Computed values

At the PBEsol level, Cd3Ag3Mg2 (P-6m2, #187) (-1.6% uniaxial strain parallel to [1-100]) shows a volume per atom of 18.3 A^3/atom.
According to r2SCAN, L12 Pd3Fe has a volume per atom of 14.4 A^3/atom.
According to MACE-MPA-0 (machine-learned potential), NiVSi (Pnma, #62) (-2.4% uniaxial strain parallel to [001]) has a volume per atom of 12.1 A^3/atom.
At the PBEsol level, BaGe3O4 (P-62c) (+1.6% biaxial strain in the (10-10) plane) shows a volume per atom of 16.8 A^3/atom.